DFT results

## interstitial C at the asymmetric 52.2° grain boundary (3 -4 0)/(2 -11 10) (Σ75) in bcc W, site ranked 1 of 135 from the most stable by a learned potential, 0.66 solute atoms per nm²
r2SCAN + Landauer transport results
remark: this method missed its lab check on pure metals' clean boundaries
specific resistance added to the clean boundary's: -0.026 fΩ m²
specific resistance: 1.60 fΩ m²
mean electron reflection probability (incident from the (3 -4 0) grain): 56.4 %
mean electron reflection probability (incident from the (2 -11 10) grain): 56.8 %
Landauer conductance per area: 0.3540 ×10¹⁵ S/m²

## InGaZnO4 (IGZO) (P2/m), substitutional Co impurity at the Ga site, Ga and Zn ordered in rows, charge 0, spin 2, about Cs symmetry, nucleus: O with 1 Co at 1.98 Å and 3 In at 2.20 to 2.22 Å, 1.98 Å from the atom with the most spin
DD-PBE0 on HSE06 geometries results
isotropic ¹⁷O hyperfine coupling a: -15.6 MHz
axial ¹⁷O hyperfine coupling b (A∥ = a + 2b): -3.70 MHz
quadrupole coupling eQVzz/h of ¹⁷O: -0.90 MHz
net spin on the atom (in its Voronoi cell): 0.115 electrons

## surface step Al(CH3)2Cl* + IrCl(CO)3* → Al(CH3)2Cl2* + Ir(CO)3* on the Al/Ir-terminated (110) face of IrAl
optB88-vdW//rev-vdW-DF2 results
remark: the same calculation in rev-vdW-DF2 missed its lab check; only an estimate, as no saddle converged; further bonds break past the saddle
activation barrier from the separately adsorbed reactants: 1.29 eV

## amorphous SiC:H dielectric whose H atomic fraction is 42% (represented by Si40C44H60), reaction Si-C + H2 → Si-H + H-C of one molecule with one Si-C bond, at one 1.94 Å bond picked for a low transition state, with the attacked Si bonded to 3 C and 1 Si, and the leaving C to 1 H and 3 Si at angles of 105°, 111° and 112° to the bond
rev-vdW-DF2 on r2SCAN+rVV10 geometries results
remark: not checked against measurements; the glass is a bond-switching model
energy of the molecule beside the bond before it reacts (relative to the free gas and the empty glass): 0.79 eV

## oxidation in water of the germanium–hydrogen bond of Ge(GeH3)3-H, a cluster representing germanium, by H2O2, concerted oxidation with 3 additional explicit waters, etchant concentration 1 mol L⁻¹
ωB97M-V/SMD//B3LYP-D4 results
remark: this method missed its lab check; probably too high, as this functional overestimates saddles with a long O-O bond
electronic energy of the transition state relative to the separated reactants (Ge-O forms, H-O forms, Ge-H breaks, O-O breaks and 4 H transfers): 109.5 kJ/mol

## I-loss channel forming SnI⁻ in DEA to gaseous SnI2
B2GP-PLYP-D3(BJ)//ωB97X-D3(BJ) results
remark: not checked against measurements
thermochemical threshold energy at 0 K: 1.26 eV

## C15 Al2Sc (Fd-3m), relaxed using the r2SCAN functional
HSE06 + Boltzmann transport with a constant mean free path results
remark: not checked against measurements
transverse orbital magnetoresistance Δρ/ρ (averaged over three axes, with field times mean free path at 100 T nm): 1.2 %
transverse orbital magnetoresistance Δρ/ρ (averaged over three axes, with field times mean free path at 1000 T nm): 41 %
longitudinal orbital magnetoresistance Δρ/ρ (averaged over three axes, with field times mean free path at 100 T nm): 0.89 %
longitudinal orbital magnetoresistance Δρ/ρ (averaged over three axes, with field times mean free path at 1000 T nm): 23 %

## wurtzite gallium nitride, substitutional Si impurity at the N site, 1E20 defects/cc, defect charge -1, free-carrier scattering off
r2SCAN + T-matrix and Boltzmann transport results
remark: this method missed its lab check on dopants that give free carriers; the defect's scattering is probably a little low; the change in the bonds probably reaches beyond the atoms calculated
mean phonon-defect scattering rate (1 THz): 0.083 ns⁻¹
mean phonon-defect scattering rate (1.5 THz): 0.46 ns⁻¹
mean phonon-defect scattering rate (2 THz): 1.7 ns⁻¹
mean phonon-defect scattering rate (3 THz): 17 ns⁻¹
mean phonon-defect scattering rate (4 THz): 110 ns⁻¹
mean phonon-defect scattering rate (6 THz): 71 ns⁻¹

## CoAl (Pm-3m), free-standing 1.22 nm thick (111) film, 15 atomic layers, both faces Al-terminated, 300 K, current along [1-21]
RPBE on rescaled PBEsol geometries results
remark: not checked against measurements
ballistic conductance per width (Fermi level shifted by -0.2 eV): 9.63 G₀/nm
ballistic conductance per width (Fermi level shifted by -0.1 eV): 10.1 G₀/nm
ballistic conductance per width (Fermi level shifted by +0.1 eV): 7.55 G₀/nm
ballistic conductance per width (Fermi level shifted by +0.2 eV): 7.01 G₀/nm

## peroxide O-O bond arising from self-trapping of holes (net charge +2) in amorphous In-Ga-Zn-O with [In]:[Ga]:[Zn] = 2:1:1, on atoms at most a few Å from an O site at the VB maximum, starting bond distances to Ga/Zn/Zn = 1.84/1.87/1.89 Å, E_C − E_F = 0, ref. perfect film
HISS results
remark: a learned potential made the glass; not checked against measurements, and a related check on crystals missed; one site in one model
formation energy (charge +2): 3.50 eV

## B4C (boron carbide) (Cm), Fe interstitial, growth conditions chosen to minimise the dopant's formation energy, Fe chemical potential -0.38 eV referenced to the element
r2SCAN with HSE06 band edges results
remark: a lower state may be missing; not checked against measurements
formation energy with Fermi level in mid gap: 4.19 eV

## reaction SiF* + H* → HF* + Si* on Si-terminated C54-TiSi2(111)
harmonic transition-state theory on RPBE//rev-vdW-DF2 results
remark: a lower path, on which other bonds change too, may exist
log10 of the forward rate constant in s⁻¹ (200 °C, per site at unit coverages): -3.3
log10 of the forward rate constant in s⁻¹ (300 °C, per site at unit coverages): -0.4
log10 of the forward rate constant in s⁻¹ (400 °C, per site at unit coverages): 1.7